- ordered Ge₀.₅Si₁.₅C₃ (Cm), -1.2% (010) biaxial strain: PBE computed band gap 0.00 eV
- ordered Hf₀.₅Ti₀.₅Si₀.₇₅Ge₀.₂₅ (Pm): PBEsol volume 15.9 Å³/atom
- La3FeAl2O9 (P4/mmm), +2% biaxial strain in the (110) plane: PBEsol net magnetic moment 0.16 μB/atom
- ordered ReS₁.₅Se₀.₅ (Pm): LDA computed band gap 0.00 eV
- Ni-Ga compound Ni₂Ga₃ (P3̄m1): PBE lattice constant a 4.071 Å, lattice constant c 4.934 Å, density 7.659 g/cm³, mean distance to the nearest neighbour 2.454 Å; vs observed: a = 4.05, c = 4.89 Å (D5_13)
- Si₆C₅Ge (Cm), -4.5% (010) biaxial strain: PET-OMAD-S (machine-learned potential) volume 11.0 Å³/atom
- ZrPdS4 (P2/m), +1.2% biaxial strain in the (100) plane: r2SCAN+rVV10 volume 20.8 Å³/atom
- ordered In₀.₅Ga₀.₅P₀.₅As₀.₅ (P3m1), -2.4% (0001) biaxial strain: HSE03 computed smallest direct gap 0.565 eV
- Nb2Sn2S3Se5 (P3m1): PBE+D3(BJ) density 5.857 g/cm³, mean distance to the nearest neighbour 2.609 Å, lattice constant a 3.533 Å, lattice constant c 23.97 Å, mean distance from the Sn site to its 6 nearest neighbours 2.661 Å
- LaCoAsO (P4/nmm), 4 GPa: PBEsol density of states within about 0.2 eV of the Fermi level 0.338 states/eV per atom, spin polarisation near the Fermi level 25.01 %, largest spin moment on one atom 0.517 μB
- HfVSe₂Te₂, sheet, uniaxial ε = +1% along the shortest lattice translation: PBE (remark: doubtful) work function 5.19 eV
- Ni (Fm-3m): PBEsol density of states within about 0.2 eV of the Fermi level 1.636 states/eV per atom, mean Fermi velocity 2.902 10⁵ m/s, spin polarisation near the Fermi level -79.11 %, shear modulus (Hill average) 107.8 GPa, Young's modulus (Hill average) 279.5 GPa, elastic constant C11 316.9 GPa; vs observed: shear modulus 80 GPa, Young's modulus 210 GPa (fcc), C11 247 GPa (fcc)
- In₅Ga₂N₇ (indium gallium nitride) (R3m): PET-OMat-S (machine-learned potential) formation energy -0.06 eV/atom
- half-Heusler MgCuSb (F4̄3m): PET-OMat-S (machine-learned potential) bulk modulus 67 GPa
- Hf₃S₃Te₂Se (P31m): rev-vdW-DF2 (remark: doubtful) density of states within about 0.2 eV of the Fermi level 0.089 states/eV per atom
- Hf₃WSi₂ (hafnium tungsten silicide) (C2): AM05 formation energy -0.66 eV/atom
- Hf₃Nb₅C₂N₆ (Amm2), -1% (001) biaxial strain: PBE density of states within about 0.4 eV of the Fermi level 0.344 states/eV per atom, energy relative to the unstrained cell 3.939 meV/atom, mean in-plane stress, positive in tension -5.590 GPa
- InGa₅N₆ (indium gallium nitride) (R3), +0.8% (112̄0) biaxial strain: HSE06@PBE computed smallest direct gap 2.204 eV
- YGa₃B₃ (yttrium gallium boride) (R3m): r2SCAN (remark: doubtful: it includes the strain energy of another functional's geometry) formation energy 0.15 eV/atom
- wurtzite AlN, 10 GPa: PBEsol static dielectric constant 8.2; vs observed: AlN (P63mc) at ambient pressure: static permittivity 8.7 (at 10 GHz)
- SrMn₃O₇ (strontium manganese oxide) (Pmmn): PBE+U lattice constant a 5.364 Å, lattice constant b 10.72 Å, lattice constant c 5.280 Å
- ordered Zn₀.₅Hg₀.₅La₂Se₄ (I4̄), +1% (001) biaxial strain: PBE hole mass (harmonic mean over directions) 0.823 m_e, energy relative to the unstrained cell 1.125 meV/atom, mean in-plane stress, positive in tension 0.594 GPa
- spinel MgRh₂O₄, -3% axial strain in the [001] direction: PBEsol density 6.349 g/cm³, mean distance to the nearest neighbour 2.012 Å, shortest distance from O to its first shell of neighbours 2.002 Å, longest distance from O to its first shell of neighbours 2.043 Å, mean transverse strain 1.208 %
- orthorhombic perovskite LuCoO₃: PBE+U largest spin moment on one atom 0.000 μB